Calculated properties

Calculations on W2O2(PO4)(P2O7) (P-1) with r2SCAN+U shifted to the HSE06 gap yield a refractive index at 589 nm (at 22° from c) of 1.86, a refractive index at 589 nm (at 17° from a) of 1.89 and a refractive index at 589 nm (at 30° from b) of 2.04.
With r2SCAN shifted to the HSE06 gap, we obtain for V2O3(SeO4)2 (C2/c) a refractive index at 589 nm (along b) of 2.04, a refractive index at 589 nm (along c) of 2.04 and a refractive index at 589 nm (perpendicular to the bc plane) of 2.23.
Calculations on Fr5O6At (C2/m) with r2SCAN+rVV10 shifted to the HSE06 gap yield a refractive index at 589 nm (along a) of 1.96, a refractive index at 589 nm (along b) of 1.99 and a refractive index at 589 nm (perpendicular to the ab plane) of 2.00.
Calculations on Na2SiO3 (Cmc21) with r2SCAN shifted to the HSE06 gap yield a refractive index at 589 nm (along a) of 1.53, a refractive index at 589 nm (along b) of 1.53 and a refractive index at 589 nm (along c) of 1.52. In experiments on it, the refractive index is 1.52 (298 K, solid) and the refractive index is 1.52 (at 589 nm).
Calculations on Pb2CuPaS5 (Cmc21) with r2SCAN shifted to the HSE06 gap+SOC yield a refractive index at 589 nm (along a) of 3.64, a refractive index at 589 nm (along b) of 3.48 and a refractive index at 589 nm (along c) of 3.23.
Calculations on SnCl4·2H2O (Pbcn) with r2SCAN+rVV10 shifted to the HSE06 gap yield a refractive index at 589 nm (along a) of 1.79, a refractive index at 589 nm (along b) of 1.68 and a refractive index at 589 nm (along c) of 1.75.
Calculations on Cs2ZrAg2Po4 (C222) with r2SCAN+rVV10 shifted to the HSE06 gap yield a refractive index at 589 nm (along a) of 3.16, a refractive index at 589 nm (along b) of 3.22 and a refractive index at 589 nm (along c) of 3.09.
Calculations on titanium pyroarsenate (C2/c) with r2SCAN shifted to the HSE06 gap yield a refractive index at 589 nm (at 6° from a) of 1.92, a refractive index at 589 nm (along b) of 1.96 and a refractive index at 589 nm (nearly perpendicular to the ab plane) of 2.01.
Calculations on K3NaIn2Br6 (C2/m) with r2SCAN+rVV10 shifted to the HSE06 gap yield a refractive index at 589 nm (nearly perpendicular to the ab plane) of 1.93, a refractive index at 589 nm (along b) of 1.94 and a refractive index at 589 nm (at 6° from a) of 1.94.
With r2SCAN+rVV10 shifted to the HSE06 gap, we obtain for KCaSmBr6 (P-31c) a refractive index at 589 nm (across c) of 1.78 and a refractive index at 589 nm (along c) of 1.77.
Calculations on C10H24CuN4O14 (P-1) with r2SCAN+rVV10 shifted to the HSE06 gap yield a refractive index at 589 nm (at 15° from a) of 1.48, a refractive index at 589 nm (at 23° from b) of 1.58 and a refractive index at 589 nm (at 15° from c) of 1.63.
With r2SCAN shifted to the HSE06 gap, we obtain for PmYNb2O8 (I-4) a refractive index at 589 nm (across c) of 2.14 and a refractive index at 589 nm (along c) of 2.06.
With r2SCAN+rVV10 shifted to the HSE06 gap, we obtain for La3NTe3 (C2/m) a refractive index at 589 nm (along b) of 3.23, a refractive index at 589 nm (perpendicular to the ab plane) of 3.24 and a refractive index at 589 nm (along a) of 3.36.
Calculations on Na2InO2F (Pmmn) with r2SCAN shifted to the HSE06 gap yield a refractive index at 589 nm (along a) of 1.79, a refractive index at 589 nm (along b) of 1.74 and a refractive index at 589 nm (along c) of 1.73.
With r2SCAN shifted to the HSE06 gap, we obtain for LiVTe3O12 (P2) a refractive index at 589 nm (at 3° from a) of 2.13, a refractive index at 589 nm (along b) of 2.18 and a refractive index at 589 nm (nearly perpendicular to the ab plane) of 2.23.
Calculations on Ca3Ti2O7 (I4/mmm) with r2SCAN shifted to the HSE06 gap yield a refractive index at 589 nm (across c) of 2.17 and a refractive index at 589 nm (along c) of 2.21. Experimentally, Ca3Ti2O7 (Cmc21) has a refractive index of 2.22 (at 589 nm, in the basal plane) and a refractive index of 2.16 (at 589 nm, along c).